First-principles data

H/Si(100)-(2×1) with H-Si-Si-H dimers, etch step (*Si)2(*SiH)SiCl + HF(g) → (*Si)2SiClF + *SiH2 (HF breaking the Si-Si dimer bond), 1.18 nm² cell
functional: transition-state theory on rev-vdW-DF2//r²SCAN+rVV10
remark: r2SCAN+rVV10 missed its lab check on barriers
log10 of the reaction rate per free site in s⁻¹ from the gas phase at 1 Torr and 25 °C: -16.7
log10 of the reaction rate per free site in s⁻¹ from the gas phase at 1 Torr and 250 °C: -8.2
log10 of the reaction rate per free site in s⁻¹ from the gas phase at 1 Torr and 600 °C: -3.5
log₁₀[k(25 °C)/s⁻¹] for reaction from the adsorbed complex: -12.0
log₁₀[k(250 °C)/s⁻¹] for reaction from the adsorbed complex: -1.5
log₁₀[k(600 °C)/s⁻¹] for reaction from the adsorbed complex: 4.2

amorphous SiO₂ surface bearing 4.1 OH per square nanometer, etch step (*O)3SiF + H2(g) → (*O)2SiHF + *OH (H2 breaking the Si-O back bond), at the Si that starts bonded to F at 1.58, O at 1.60, O at 1.61 and O at 1.63 Å, whose 1.63 Å bond breaks, 1.45 nm² cell
functional: transition-state theory on rev-vdW-DF2//r²SCAN+rVV10
remark: r2SCAN+rVV10 missed its lab check on barriers; one patch of a glass that a learned potential made; one site of one small amorphous model; the reference surface relaxed to a lower form; the surface is metastable, as it has a lower form
log10 of the reaction rate per free site in s⁻¹ from the gas phase at 1 Torr and 25 °C: -35.2
log10 of the reaction rate per free site in s⁻¹ from the gas phase at 1 Torr and 250 °C: -18.5
log10 of the reaction rate per free site in s⁻¹ from the gas phase at 1 Torr and 600 °C: -9.6

Si0.5Ge0.5(100)-(2×1), with one H on each dimer atom, etch step (*Si)SiF3 + HF(g) → *SiH + SiF4(g) (HF breaking the last Si-Si back bond; once the site has reacted with 2 HF), at a site where one Si atom starts bonded to F at 1.58, F at 1.59, F at 1.59, Si at 2.33 Å, 1.22 nm² cell
functional: transition-state theory on ωB97M-V//r²SCAN+rVV10 with a CCSD(T) cluster correction
remark: r2SCAN+rVV10 missed its lab check on barriers; one random arrangement of the alloy
log10 of the reaction rate per free site (s⁻¹) from the gas at 1 Torr and 25 °C: -23.0
log10 of the reaction rate per free site (s⁻¹) from the gas at 1 Torr and 250 °C: -12.1
log10 of the reaction rate per free site (s⁻¹) from the gas at 1 Torr and 600 °C: -6.1
log10 of the rate coefficient in s⁻¹ for crossing the activation barrier from the adsorbed state, 25 °C: -17.6
log10 of the rate coefficient in s⁻¹ for crossing the activation barrier from the adsorbed state, 250 °C: -5.0

Cl-covered Ge(001)-2×1, reaction P(SiH3)3(g) + Cl* → P(SiH3)2* + SiH3Cl(g) (exchange with a surface group; the two bonds swap partners) at a surface Ge atom, 2.56 nm² cell
functional: transition-state theory on r²SCAN+rVV10
remark: not checked against measurements
log10 of the reaction rate per free site in s⁻¹ from the gas at 1 Torr and 300 °C: -4.7
log10 of the reaction rate per free site in s⁻¹ from the gas at 1 Torr and 400 °C: -4.2
log10 of the reaction rate per free site in s⁻¹ from the gas at 1 Torr and 500 °C: -3.8
lg(k/s⁻¹), adsorbed state → TS, at 300 °C: 5.2
lg(k/s⁻¹), adsorbed state → TS, at 400 °C: 6.0
lg(k/s⁻¹), adsorbed state → TS, at 500 °C: 6.6

NH₂/NH-terminated β-Si₃N₄(0001) (6.0 and 6.0 nm⁻², respectively), etch step (*N)2(*NH)SiF + H2(g) → (*N)2SiHF···*NH2 (H2 adding across the Si-N back bond (to *NH)), 1.50 nm² cell
functional: transition-state theory on r²SCAN+rVV10
remark: this method missed its lab check on barriers
log10 of the reaction rate per free site (s⁻¹) from the gas at 1 Torr and 25 °C: -41.0
log10 of the reaction rate per free site (s⁻¹) from the gas at 1 Torr and 250 °C: -21.8
log10 of the reaction rate per free site (s⁻¹) from the gas at 1 Torr and 600 °C: -11.6

fluorinated anatase TiO₂(101) surface bearing 10.3 F per nm², ligand transfer F* + SiCl2(CH3)2 → Cl* + SiFCl(CH3)2, which hands Cl to a top Ti atom (originally bonded to 4 O and 2 F), 1.16 nm² cell
functional: transition-state theory on r²SCAN+rVV10
remark: this method missed its lab check on barriers
log10 of the reaction rate per free site (s⁻¹) from the gas at 1 Torr and 150 °C: -11.2
log10 of the reaction rate per free site (s⁻¹) from the gas at 1 Torr and 250 °C: -9.0
log10 of the reaction rate per free site (s⁻¹) from the gas at 1 Torr and 350 °C: -7.5
log10 of the rate coefficient in s⁻¹ for crossing the activation barrier from the adsorbed state, 150 °C: -3.3
log10 of the rate coefficient in s⁻¹ for crossing the activation barrier from the adsorbed state, 250 °C: -0.4
log10 of the rate coefficient in s⁻¹ for crossing the activation barrier from the adsorbed state, 350 °C: 1.5

stepped (0001) surface of 4H-SiC (bilayer step height), all other surface sites capped by H, reaction SiCl4(g) → SiCl3* + Cl* (dissociative adsorption) at two neighbouring atoms of a step's edge (bare C and bare C), 2.62 nm² cell
functional: transition-state theory on r²SCAN+rVV10
remark: this method missed its lab check on barriers; a spin crossing wasn't calculated
log10 of the reaction rate per free site in s⁻¹ from the gas at 1 Torr and 1100 °C: -4.0
log10 of the reaction rate per free site in s⁻¹ from the gas at 1 Torr and 1350 °C: -3.1
log10 of the reaction rate per free site in s⁻¹ from the gas at 1 Torr and 1600 °C: -2.5

hydroxylated (0001) surface of α-Al₂O₃ with a bridging OH density of 15.3 nm⁻², reaction O-H* + Si2Cl6 → O-Si(SiCl3)Cl2* + HCl (first ligand exchange; SiCl3 = trichlorosilyl), 1.37 nm² cell
functional: transition-state theory on rev-vdW-DF2//r²SCAN+rVV10
remark: r2SCAN+rVV10 missed its lab check on barriers
log10 of the reaction rate per free site in s⁻¹ from the gas at 1 Torr and 100 °C: -3.6
log10 of the reaction rate per free site in s⁻¹ from the gas at 1 Torr and 200 °C: -2.8
log10 of the reaction rate per free site in s⁻¹ from the gas at 1 Torr and 300 °C: -2.3
log10 of the reaction rate per free site in s⁻¹ from the gas at 1 Torr and 400 °C: -1.9

adsorbate-free GaAs(001)-β2(2×4), reaction SiH4(g) → SiH3* + H* (dissociative adsorption) at the two atoms of one dimer (bare As and bare As), the dimer is a top one, 2.55 nm² cell
functional: transition-state theory on r²SCAN+rVV10
remark: this method missed its lab check on barriers; a lower path may exist
log10 of the reaction rate per free site in s⁻¹ from the gas at 1 Torr and 400 °C: -9.8
log10 of the reaction rate per free site in s⁻¹ from the gas at 1 Torr and 550 °C: -7.3
log10 of the reaction rate per free site in s⁻¹ from the gas at 1 Torr and 700 °C: -5.6
lg(k/s⁻¹), adsorbed state → TS, at 400 °C: -3.0
lg(k/s⁻¹), adsorbed state → TS, at 550 °C: -0.2
lg(k/s⁻¹), adsorbed state → TS, at 700 °C: 1.7

surface-fluorinated bixbyite In₂O₃(111) (F coverage: 3.4 atoms/nm²), ligand transfer F* + SiCl4 → Cl* + SiFCl3, which hands Cl to a top In atom (originally bonded to 3 O and 3 F), 1.78 nm² cell
functional: transition-state theory on RPBE//r²SCAN+rVV10
remark: r2SCAN+rVV10 missed its lab check on barriers
log10 of the reaction rate per free site (s⁻¹) from the gas at 1 Torr and 150 °C: -20.1
log10 of the reaction rate per free site (s⁻¹) from the gas at 1 Torr and 250 °C: -16.1
log10 of the reaction rate per free site (s⁻¹) from the gas at 1 Torr and 350 °C: -13.4